Relaxed structures from a DFT study of SiH2Cl2 adsorbed on Ge(100)-(2×1), with one SH and one H on each dimer, and every SH on the same side of the row

They can include metastable forms and reference structures, such as a clean host or a free molecule. Learned potentials proposed many of the starting structures, and made any amorphous part.

A slab (Cl2Ge56H26S4Si), relaxed in r2SCAN+rVV10 with the first 32 atoms held:
89
Lattice="11.3135 0 0 0 11.3135 0 0 0 33" pbc="T T F"
H 3.677 0.849 5.008
H 9.332 0.846 5.002
H 4.809 1.98 5.006
H 10.468 1.982 5.001
H 0.847 3.673 5.001
H 6.505 3.678 5.008
H 1.982 4.81 5.002
H 7.637 4.81 5.006
H 3.675 6.502 5
H 9.333 6.506 5.008
H 4.812 7.638 5.001
H 10.465 7.64 5.005
H 0.85 9.334 5.009
H 6.503 9.33 5.001
H 1.98 10.467 5.006
H 7.641 10.466 5
Ge 2.828 0 5.938
Ge 8.485 0 5.938
Ge 0 2.828 5.938
Ge 5.657 2.828 5.938
Ge 2.828 5.657 5.938
Ge 8.485 5.657 5.938
Ge 0 8.485 5.938
Ge 5.657 8.485 5.938
Ge 1.414 1.414 7.353
Ge 7.071 1.414 7.353
Ge 4.243 4.243 7.353
Ge 9.899 4.243 7.353
Ge 1.414 7.071 7.353
Ge 7.071 7.071 7.353
Ge 4.243 9.899 7.353
Ge 9.899 9.899 7.353
Ge 11.291 0.021 8.762
Ge 8.507 2.804 8.756
Ge 2.806 2.852 8.759
Ge 0.021 5.638 8.758
Ge 5.633 5.679 8.761
Ge 2.846 8.466 8.757
Ge 8.464 8.508 8.761
Ge 5.681 11.291 8.757
Ge 4.245 1.413 10.081
Ge 7.072 4.238 10.081
Ge 9.902 7.073 10.09
Ge 1.412 9.896 10.091
Ge 9.896 1.413 10.255
Ge 1.412 4.247 10.251
Ge 4.238 7.076 10.252
Ge 7.072 9.901 10.255
Ge 5.666 2.818 11.448
Ge 8.491 5.645 11.443
Ge 2.84 11.306 11.445
Ge 0.006 8.478 11.465
Ge 8.48 0.003 11.721
Ge 11.306 2.837 11.706
Ge 2.818 5.669 11.71
Ge 5.648 8.494 11.71
Ge 1.493 1.339 12.973
Ge 6.985 1.487 13.025
Ge 4.316 4.167 12.978
Ge 9.824 4.327 13.012
Ge 7.148 6.994 12.977
Ge 1.33 7.147 13.034
Ge 9.976 9.82 13.009
Ge 4.164 9.985 13.02
Ge 3.346 2.31 14.243
Ge 6.205 5.105 14.232
Ge 5.123 0.53 14.294
Ge 7.976 3.341 14.272
Ge 10.785 6.172 14.296
Ge 8.999 7.95 14.26
Ge 2.311 9.011 14.284
Ge 0.535 10.797 14.255
H 5.48 0.171 15.743
H 8.318 3.005 15.731
H 11.144 5.768 15.73
H 2.705 8.653 15.725
S 2.563 2.942 16.248
H 4.774 6.415 16.17
S 11.113 0.133 16.275
S 8.299 8.671 16.267
S 5.758 5.527 16.41
H 7.561 7.567 16.518
H 0.097 8.323 16.502
H 0.957 0.723 16.64
H 3.711 3.541 16.631
Si 0.06 8.349 17.974
Cl 10.885 6.464 18.615
Cl 1.96 8.79 18.617
H 10.446 9.306 18.586

A slab (Cl2Ge56H26S4Si), relaxed in r2SCAN+rVV10 with the first 32 atoms held:
89
Lattice="11.3135 0 0 0 11.3135 0 0 0 33" pbc="T T F"
H 3.677 0.849 5.008
H 9.332 0.846 5.002
H 4.809 1.98 5.006
H 10.468 1.982 5.001
H 0.847 3.673 5.001
H 6.505 3.678 5.008
H 1.982 4.81 5.002
H 7.637 4.81 5.006
H 3.675 6.502 5
H 9.333 6.506 5.008
H 4.812 7.638 5.001
H 10.465 7.64 5.005
H 0.85 9.334 5.009
H 6.503 9.33 5.001
H 1.98 10.467 5.006
H 7.641 10.466 5
Ge 2.828 0 5.938
Ge 8.485 0 5.938
Ge 0 2.828 5.938
Ge 5.657 2.828 5.938
Ge 2.828 5.657 5.938
Ge 8.485 5.657 5.938
Ge 0 8.485 5.938
Ge 5.657 8.485 5.938
Ge 1.414 1.414 7.353
Ge 7.071 1.414 7.353
Ge 4.243 4.243 7.353
Ge 9.899 4.243 7.353
Ge 1.414 7.071 7.353
Ge 7.071 7.071 7.353
Ge 4.243 9.899 7.353
Ge 9.899 9.899 7.353
Ge 11.293 0.022 8.762
Ge 2.806 2.849 8.761
Ge 8.509 2.806 8.756
Ge 0.022 5.633 8.757
Ge 5.635 5.68 8.761
Ge 2.848 8.467 8.757
Ge 8.462 8.507 8.76
Ge 5.676 11.293 8.758
Ge 4.24 1.412 10.09
Ge 7.075 4.242 10.081
Ge 9.901 7.068 10.082
Ge 1.418 9.902 10.092
Ge 9.901 1.418 10.255
Ge 1.412 4.241 10.255
Ge 4.237 7.075 10.251
Ge 7.067 9.901 10.251
Ge 5.668 2.823 11.444
Ge 8.496 5.647 11.448
Ge 0.008 8.474 11.445
Ge 2.836 11.308 11.465
Ge 8.478 0.007 11.705
Ge 11.311 2.833 11.722
Ge 2.819 5.665 11.709
Ge 5.645 8.494 11.71
Ge 1.495 1.337 13.011
Ge 6.988 1.489 13.011
Ge 4.319 4.165 12.978
Ge 9.827 4.329 13.025
Ge 7.147 6.997 12.977
Ge 1.329 7.149 13.019
Ge 9.975 9.821 12.974
Ge 4.167 9.983 13.033
Ge 6.209 5.109 14.232
Ge 9.004 7.967 14.242
Ge 5.144 0.526 14.295
Ge 3.366 2.312 14.262
Ge 7.973 3.337 14.271
Ge 10.784 6.191 14.294
Ge 2.304 9.002 14.283
Ge 0.518 10.777 14.256
H 5.552 0.168 15.728
H 8.308 2.995 15.73
H 11.143 5.835 15.743
H 2.66 8.609 15.724
H 4.91 6.544 16.174
S 8.372 8.748 16.248
S 11.191 0.193 16.28
S 2.65 3.01 16.271
S 5.792 5.555 16.411
H 3.752 3.755 16.516
H 3.011 11.215 16.503
H 7.773 7.6 16.63
H 10.605 10.348 16.645
Si 2.991 11.248 17.975
Cl 4.875 0.434 18.61
H 2.029 0.853 18.591
Cl 2.565 9.343 18.613

A slab (Cl2Ge56H26S4Si), relaxed in r2SCAN+rVV10 with the first 32 atoms held:
89
Lattice="11.3135 0 0 0 11.3135 0 0 0 33" pbc="T T F"
H 3.677 0.849 5.008
H 9.332 0.846 5.002
H 4.809 1.98 5.006
H 10.468 1.982 5.001
H 0.847 3.673 5.001
H 6.505 3.678 5.008
H 1.982 4.81 5.002
H 7.637 4.81 5.006
H 3.675 6.502 5
H 9.333 6.506 5.008
H 4.812 7.638 5.001
H 10.465 7.64 5.005
H 0.85 9.334 5.009
H 6.503 9.33 5.001
H 1.98 10.467 5.006
H 7.641 10.466 5
Ge 2.828 0 5.938
Ge 8.485 0 5.938
Ge 0 2.828 5.938
Ge 5.657 2.828 5.938
Ge 2.828 5.657 5.938
Ge 8.485 5.657 5.938
Ge 0 8.485 5.938
Ge 5.657 8.485 5.938
Ge 1.414 1.414 7.353
Ge 7.071 1.414 7.353
Ge 4.243 4.243 7.353
Ge 9.899 4.243 7.353
Ge 1.414 7.071 7.353
Ge 7.071 7.071 7.353
Ge 4.243 9.899 7.353
Ge 9.899 9.899 7.353
Ge 11.294 0.022 8.762
Ge 2.807 2.848 8.762
Ge 8.508 2.807 8.757
Ge 0.023 5.633 8.756
Ge 5.635 5.68 8.761
Ge 2.849 8.466 8.757
Ge 8.46 8.508 8.759
Ge 5.676 11.293 8.757
Ge 4.243 1.411 10.091
Ge 7.074 4.243 10.085
Ge 9.899 7.068 10.078
Ge 1.421 9.902 10.091
Ge 9.9 1.417 10.254
Ge 1.412 4.241 10.254
Ge 4.239 7.074 10.252
Ge 7.066 9.901 10.253
Ge 5.665 2.825 11.449
Ge 0.004 8.476 11.437
Ge 8.497 5.648 11.45
Ge 2.844 11.303 11.467
Ge 8.478 0.007 11.706
Ge 11.312 2.831 11.718
Ge 2.821 5.663 11.708
Ge 5.645 8.493 11.715
Ge 1.497 1.334 13.001
Ge 6.989 1.49 13.011
Ge 4.314 4.165 12.989
Ge 9.828 4.325 13.024
Ge 7.15 6.998 12.982
Ge 1.324 7.148 13.004
Ge 9.976 9.819 12.972
Ge 4.169 9.977 13.047
Ge 6.208 5.112 14.235
Ge 9.014 7.964 14.243
Ge 5.142 0.536 14.293
Ge 3.357 2.308 14.27
Ge 7.972 3.338 14.273
Ge 10.789 6.186 14.287
Ge 2.291 8.995 14.279
Ge 0.513 10.788 14.253
H 5.55 0.203 15.734
H 8.309 2.996 15.732
H 11.156 5.834 15.736
H 2.641 8.546 15.706
S 11.185 0.288 16.238
H 4.953 6.613 16.158
S 2.682 2.94 16.312
S 8.425 8.742 16.261
S 5.788 5.586 16.407
H 3.721 3.788 16.488
H 7.798 7.607 16.635
H 2.963 10.986 16.59
H 10.642 10.447 16.675
Cl 4.98 9.286 17.719
Si 3.304 10.454 17.92
Cl 1.773 9.287 18.603
H 3.585 0.19 18.912

A slab (Cl2Ge56H26S4Si), relaxed in r2SCAN+rVV10 with the first 32 atoms held:
89
Lattice="11.3135 0 0 0 11.3135 0 0 0 33" pbc="T T F"
H 3.677 0.849 5.008
H 9.332 0.846 5.002
H 4.809 1.98 5.006
H 10.468 1.982 5.001
H 0.847 3.673 5.001
H 6.505 3.678 5.008
H 1.982 4.81 5.002
H 7.637 4.81 5.006
H 3.675 6.502 5
H 9.333 6.506 5.008
H 4.812 7.638 5.001
H 10.465 7.64 5.005
H 0.85 9.334 5.009
H 6.503 9.33 5.001
H 1.98 10.467 5.006
H 7.641 10.466 5
Ge 2.828 0 5.938
Ge 8.485 0 5.938
Ge 0 2.828 5.938
Ge 5.657 2.828 5.938
Ge 2.828 5.657 5.938
Ge 8.485 5.657 5.938
Ge 0 8.485 5.938
Ge 5.657 8.485 5.938
Ge 1.414 1.414 7.353
Ge 7.071 1.414 7.353
Ge 4.243 4.243 7.353
Ge 9.899 4.243 7.353
Ge 1.414 7.071 7.353
Ge 7.071 7.071 7.353
Ge 4.243 9.899 7.353
Ge 9.899 9.899 7.353
Ge 11.293 0.022 8.763
Ge 2.806 2.849 8.761
Ge 8.509 2.806 8.756
Ge 0.022 5.634 8.758
Ge 5.634 5.681 8.761
Ge 2.848 8.466 8.757
Ge 8.462 8.507 8.76
Ge 5.676 11.293 8.758
Ge 4.24 1.411 10.089
Ge 7.074 4.243 10.081
Ge 9.9 7.069 10.084
Ge 1.418 9.9 10.091
Ge 9.901 1.419 10.255
Ge 1.411 4.24 10.255
Ge 4.236 7.074 10.252
Ge 7.067 9.901 10.251
Ge 5.664 2.827 11.443
Ge 8.496 5.646 11.45
Ge 0.005 8.477 11.448
Ge 2.839 11.303 11.464
Ge 8.479 0.008 11.704
Ge 11.312 2.832 11.723
Ge 2.818 5.662 11.711
Ge 5.646 8.493 11.71
Ge 1.498 1.333 13.004
Ge 6.989 1.494 13.003
Ge 4.316 4.163 12.985
Ge 9.825 4.327 13.028
Ge 7.145 6.995 12.977
Ge 1.326 7.146 13.018
Ge 9.974 9.825 12.98
Ge 4.17 9.978 13.036
Ge 6.204 5.111 14.237
Ge 8.999 7.969 14.243
Ge 5.151 0.527 14.288
Ge 3.357 2.309 14.269
Ge 7.968 3.338 14.274
Ge 10.78 6.192 14.296
Ge 2.297 9 14.277
Ge 0.522 10.78 14.261
H 5.602 0.155 15.704
H 8.303 2.989 15.731
H 11.142 5.835 15.745
H 2.641 8.605 15.722
H 4.91 6.579 16.155
S 8.349 8.765 16.237
S 11.258 0.168 16.311
S 2.566 2.988 16.253
S 5.769 5.573 16.409
H 3.662 3.716 16.558
H 7.71 7.636 16.612
H 10.566 10.366 16.619
H 3.218 11.183 16.578
Si 3.635 10.979 17.974
Cl 4.484 9.112 18.09
Cl 5.047 1.05 18.488
H 2.523 11.052 18.934
